{"compound": "5L MoSe2 (AbA BcB AbA BcB CaC)", "system": "registry given bottom first, anions in caps", "method": "LDA", "remark": "not checked against measurements", "perpendicular separation of neighbouring atomic planes across the gap between layers 1 and 2 from the bottom [Å]": 3.039, "perpendicular separation of neighbouring atomic planes across the gap between layers 2 and 3 from the bottom [Å]": 3.049, "perpendicular separation of neighbouring atomic planes across the gap between layers 3 and 4 from the bottom [Å]": 3.049, "perpendicular separation of neighbouring atomic planes across the gap between layers 4 and 5 from the bottom [Å]": 3.040}
{"compound": "6-layer WSe2 with the layer registry AbA/BcB/AbA/CaC/BcB/CaC", "system": "registry given bottom first, anions in caps", "method": "LDA", "remark": "not checked against measurements", "perpendicular separation of neighbouring atomic planes across the gap between layers 1 and 2 from the bottom [Å]": 3.076, "perpendicular separation of neighbouring atomic planes across the gap between layers 2 and 3 from the bottom [Å]": 3.086, "perpendicular separation of neighbouring atomic planes across the gap between layers 3 and 4 from the bottom [Å]": 3.088, "perpendicular separation of neighbouring atomic planes across the gap between layers 4 and 5 from the bottom [Å]": 3.087, "perpendicular separation of neighbouring atomic planes across the gap between layers 5 and 6 from the bottom [Å]": 3.078}